scalar-relativistic ωB97M-V gives the aluminum–selenium neutral-atom pair in isolation (lowest state identified, atoms colliding head-on, vs. initial relative kinetic energy) (remark: not checked against measurements) a distance of closest approach (at 1 eV) of 1.660 Å, a distance of closest approach (at 3 eV) of 1.594 Å, a distance of closest approach (at 10 eV) of 1.445 Å, a distance of closest approach (at 30 eV) of 1.226 Å, a distance of closest approach (at 100 eV) of 0.931 Å and a distance of closest approach (at 300 eV) of 0.700 Å. scalar-relativistic CCSD(T) gives an isolated pair of neutral Ar and Ti atoms (lowest electronic state found, head-on collision, by centre-of-mass energy) (remark: not checked against measurements) a distance of closest approach (at 1 eV) of 2.265 Å, a distance of closest approach (at 3 eV) of 1.913 Å, a distance of closest approach (at 10 eV) of 1.587 Å, a distance of closest approach (at 30 eV) of 1.284 Å, a distance of closest approach (at 100 eV) of 0.953 Å and a distance of closest approach (at 300 eV) of 0.716 Å. scalar-relativistic PBE0 gives the rubidium–molybdenum neutral-atom pair in isolation (lowest state identified, atoms colliding head-on, vs. initial relative kinetic energy) (remark: not checked against measurements) a distance of closest approach (at 1000 eV) of 0.646 Å and a distance of closest approach (at 3000 eV) of 0.4632 Å. scalar-relativistic PBE0 gives the antimony–lanthanum neutral-atom pair in isolation (lowest state identified, atoms colliding head-on, vs. initial relative kinetic energy) (remark: not checked against measurements) a distance of closest approach (at 1 eV) of 2.167 Å, a distance of closest approach (at 3 eV) of 2.079 Å, a distance of closest approach (at 10 eV) of 1.891 Å, a distance of closest approach (at 30 eV) of 1.633 Å, a distance of closest approach (at 100 eV) of 1.304 Å and a distance of closest approach (at 300 eV) of 1.015 Å. scalar-relativistic CCSD(T) predicts that the niobium–bismuth neutral-atom pair in isolation (lowest state identified, atoms colliding head-on, vs. initial relative kinetic energy) (remark: not checked against measurements; lacks spin-orbit coupling, which matters here; less sure, as one determinant describes the pair poorly) has a distance of closest approach (at 30 eV) of 1.578 Å. scalar-relativistic CCSD(T) gives an isolated pair of neutral Ge and Sb atoms (lowest electronic state found, head-on collision, by centre-of-mass energy) (remark: not checked against measurements) a distance of closest approach (at 1 eV) of 1.878 Å, a distance of closest approach (at 3 eV) of 1.794 Å, a distance of closest approach (at 10 eV) of 1.622 Å, a distance of closest approach (at 30 eV) of 1.398 Å, a distance of closest approach (at 100 eV) of 1.126 Å and a distance of closest approach (at 300 eV) of 0.896 Å. scalar-relativistic CCSD(T) gives the titanium–tellurium neutral-atom pair in isolation (lowest state identified, atoms colliding head-on, vs. initial relative kinetic energy) (remark: not checked against measurements; less sure, as one determinant describes the pair poorly) a distance of closest approach (at 30 eV) of 1.437 Å. scalar-relativistic r²SCAN predicts that the phosphorus–iodine neutral-atom pair in isolation (lowest state identified, atoms colliding head-on, vs. initial relative kinetic energy) (remark: not checked against measurements) has a distance of closest approach (at 1 eV) of 1.871 Å, a distance of closest approach (at 3 eV) of 1.791 Å, a distance of closest approach (at 10 eV) of 1.625 Å, a distance of closest approach (at 30 eV) of 1.403 Å, a distance of closest approach (at 100 eV) of 1.097 Å and a distance of closest approach (at 300 eV) of 0.821 Å. scalar-relativistic MP2 gives the zirconium–osmium neutral-atom pair in isolation (lowest state identified, atoms colliding head-on, vs. initial relative kinetic energy) (remark: not checked against measurements; lacks spin-orbit coupling, which matters here; less sure, as one determinant describes the pair poorly) a distance of closest approach (at 30 eV) of 1.357 Å. scalar-relativistic r²SCAN gives the titanium–vanadium neutral-atom pair in isolation (lowest state identified, atoms colliding head-on, vs. initial relative kinetic energy) (remark: not checked against measurements) a distance of closest approach (at 300 eV) of 0.691 Å, a distance of closest approach (at 1000 eV) of 0.4945 Å and a distance of closest approach (at 3000 eV) of 0.3312 Å. scalar-relativistic MP2 predicts that an isolated pair of neutral Y and Re atoms (lowest electronic state found, head-on collision, by centre-of-mass energy) (remark: not checked against measurements) has a distance of closest approach (at 300 eV) of 0.940 Å and a distance of closest approach (at 1000 eV) of 0.703 Å. scalar-relativistic r²SCAN predicts that the argon–rhenium neutral-atom pair in isolation (lowest state identified, atoms colliding head-on, vs. initial relative kinetic energy) (remark: not checked against measurements; lacks spin-orbit coupling, which matters here) has a distance of closest approach (at 1 eV) of 2.374 Å, a distance of closest approach (at 3 eV) of 2.012 Å, a distance of closest approach (at 10 eV) of 1.659 Å, a distance of closest approach (at 30 eV) of 1.373 Å and a distance of closest approach (at 100 eV) of 1.080 Å. scalar-relativistic ωB97M-V predicts that the fluorine–molybdenum neutral-atom pair in isolation (lowest state identified, atoms colliding head-on, vs. initial relative kinetic energy) (remark: not checked against measurements) has a distance of closest approach (at 1 eV) of 1.434 Å, a distance of closest approach (at 3 eV) of 1.384 Å, a distance of closest approach (at 10 eV) of 1.253 Å, a distance of closest approach (at 30 eV) of 1.077 Å, a distance of closest approach (at 100 eV) of 0.850 Å and a distance of closest approach (at 300 eV) of 0.658 Å. scalar-relativistic ωB97M-V gives the neon–cobalt neutral-atom pair in isolation (lowest state identified, atoms colliding head-on, vs. initial relative kinetic energy) (remark: not checked against measurements) a distance of closest approach (at 1 eV) of 1.935 Å, a distance of closest approach (at 3 eV) of 1.593 Å, a distance of closest approach (at 10 eV) of 1.304 Å, a distance of closest approach (at 30 eV) of 1.075 Å, a distance of closest approach (at 100 eV) of 0.820 Å and a distance of closest approach (at 300 eV) of 0.594 Å. scalar-relativistic PBE0 predicts that the zinc–silver neutral-atom pair in isolation (lowest state identified, atoms colliding head-on, vs. initial relative kinetic energy) (remark: not checked against measurements) has a distance of closest approach (at 1 eV) of 1.996 Å, a distance of closest approach (at 3 eV) of 1.833 Å, a distance of closest approach (at 10 eV) of 1.601 Å, a distance of closest approach (at 30 eV) of 1.365 Å, a distance of closest approach (at 100 eV) of 1.102 Å and a distance of closest approach (at 300 eV) of 0.855 Å. scalar-relativistic CCSD(T) gives the magnesium–rhenium neutral-atom pair in isolation (lowest state identified, atoms colliding head-on, vs. initial relative kinetic energy) (remark: not checked against measurements; lacks spin-orbit coupling, which matters here) a distance of closest approach (at 3 eV) of 2.000 Å, a distance of closest approach (at 10 eV) of 1.621 Å, a distance of closest approach (at 30 eV) of 1.315 Å and a distance of closest approach (at 100 eV) of 1.023 Å. scalar-relativistic LDA predicts that an isolated pair of neutral Rh and Hg atoms (lowest electronic state found, head-on collision, by centre-of-mass energy) (remark: not checked against measurements) has a distance of closest approach (at 1 eV) of 2.026 Å, a distance of closest approach (at 3 eV) of 1.917 Å, a distance of closest approach (at 10 eV) of 1.729 Å, a distance of closest approach (at 30 eV) of 1.507 Å, a distance of closest approach (at 100 eV) of 1.236 Å and a distance of closest approach (at 300 eV) of 0.986 Å. scalar-relativistic PBE0 gives an isolated pair of neutral F and Ti atoms (lowest electronic state found, head-on collision, by centre-of-mass energy) (remark: not checked against measurements) a distance of closest approach (at 1000 eV) of 0.3796 Å and a distance of closest approach (at 3000 eV) of 0.2337 Å. scalar-relativistic r²SCAN gives the sodium–vanadium neutral-atom pair in isolation (lowest state identified, atoms colliding head-on, vs. initial relative kinetic energy) (remark: not checked against measurements) a distance of closest approach (at 1000 eV) of 0.4111 Å and a distance of closest approach (at 3000 eV) of 0.2577 Å. scalar-relativistic MP2 gives an isolated pair of neutral I and Bi atoms (lowest electronic state found, head-on collision, by centre-of-mass energy) (remark: not checked against measurements) a distance of closest approach (at 300 eV) of 1.063 Å. scalar-relativistic MP2 gives the zinc–zirconium neutral-atom pair in isolation (lowest state identified, atoms colliding head-on, vs. initial relative kinetic energy) (remark: not checked against measurements; less sure, as one determinant describes the pair poorly) a distance of closest approach (at 1 eV) of 2.181 Å, a distance of closest approach (at 3 eV) of 1.948 Å and a distance of closest approach (at 10 eV) of 1.629 Å. scalar-relativistic ωB97M-V gives the aluminum–tin neutral-atom pair in isolation (lowest state identified, atoms colliding head-on, vs. initial relative kinetic energy) (remark: not checked against measurements) a distance of closest approach (at 1 eV) of 1.975 Å, a distance of closest approach (at 3 eV) of 1.836 Å, a distance of closest approach (at 10 eV) of 1.592 Å, a distance of closest approach (at 30 eV) of 1.313 Å, a distance of closest approach (at 100 eV) of 1.018 Å and a distance of closest approach (at 300 eV) of 0.784 Å. scalar-relativistic PBE0 predicts that the neon–platinum neutral-atom pair in isolation (lowest state identified, atoms colliding head-on, vs. initial relative kinetic energy) (remark: not checked against measurements; lacks spin-orbit coupling, which matters here) has a distance of closest approach (at 1 eV) of 2.037 Å, a distance of closest approach (at 3 eV) of 1.709 Å, a distance of closest approach (at 10 eV) of 1.441 Å, a distance of closest approach (at 30 eV) of 1.218 Å and a distance of closest approach (at 100 eV) of 0.969 Å. scalar-relativistic LDA gives an isolated pair of neutral Cd and Ba atoms (lowest electronic state found, head-on collision, by centre-of-mass energy) (remark: not checked against measurements) a distance of closest approach (at 1 eV) of 2.610 Å, a distance of closest approach (at 3 eV) of 2.272 Å, a distance of closest approach (at 10 eV) of 1.889 Å, a distance of closest approach (at 30 eV) of 1.569 Å, a distance of closest approach (at 100 eV) of 1.248 Å and a distance of closest approach (at 300 eV) of 0.992 Å. scalar-relativistic LDA predicts that the titanium–gold neutral-atom pair in isolation (lowest state identified, atoms colliding head-on, vs. initial relative kinetic energy) (remark: not checked against measurements) has a distance of closest approach (at 1000 eV) of 0.640 Å and a distance of closest approach (at 3000 eV) of 0.4563 Å. scalar-relativistic CCSD(T) predicts that an isolated pair of neutral Ni and Kr atoms (lowest electronic state found, head-on collision, by centre-of-mass energy) (remark: not checked against measurements) has a distance of closest approach (at 3000 eV) of 0.4042 Å. scalar-relativistic LDA predicts that the sodium–molybdenum neutral-atom pair in isolation (lowest state identified, atoms colliding head-on, vs. initial relative kinetic energy) (remark: not checked against measurements) has a distance of closest approach (at 1000 eV) of 0.4878 Å and a distance of closest approach (at 3000 eV) of 0.3194 Å. scalar-relativistic PBE0 gives the strontium–lead neutral-atom pair in isolation (lowest state identified, atoms colliding head-on, vs. initial relative kinetic energy) (remark: not checked against measurements; lacks spin-orbit coupling, which matters here) a distance of closest approach (at 1 eV) of 2.425 Å, a distance of closest approach (at 3 eV) of 2.225 Å, a distance of closest approach (at 10 eV) of 1.903 Å, a distance of closest approach (at 30 eV) of 1.592 Å and a distance of closest approach (at 100 eV) of 1.261 Å. scalar-relativistic Hartree-Fock gives the yttrium–hafnium neutral-atom pair in isolation (lowest state identified, atoms colliding head-on, vs. initial relative kinetic energy) (remark: not checked against measurements; lacks spin-orbit coupling, which matters here) a distance of closest approach (at 1 eV) of 2.309 Å, a distance of closest approach (at 3 eV) of 2.082 Å, a distance of closest approach (at 10 eV) of 1.770 Å, a distance of closest approach (at 30 eV) of 1.491 Å and a distance of closest approach (at 100 eV) of 1.191 Å. scalar-relativistic MP2 predicts that the barium–tungsten neutral-atom pair in isolation (lowest state identified, atoms colliding head-on, vs. initial relative kinetic energy) (remark: not checked against measurements) has a distance of closest approach (at 300 eV) of 1.013 Å. scalar-relativistic CCSD(T) predicts that the phosphorus–lanthanum neutral-atom pair in isolation (lowest state identified, atoms colliding head-on, vs. initial relative kinetic energy) (remark: not checked against measurements) has a distance of closest approach (at 1 eV) of 1.862 Å, a distance of closest approach (at 30 eV) of 1.412 Å, a distance of closest approach (at 100 eV) of 1.122 Å, a distance of closest approach (at 300 eV) of 0.829 Å and a distance of closest approach (at 1000 eV) of 0.575 Å. scalar-relativistic ωB97M-V gives an isolated pair of neutral Ge and Se atoms (lowest electronic state found, head-on collision, by centre-of-mass energy) (remark: not checked against measurements) a distance of closest approach (at 1000 eV) of 0.595 Å and a distance of closest approach (at 3000 eV) of 0.4143 Å.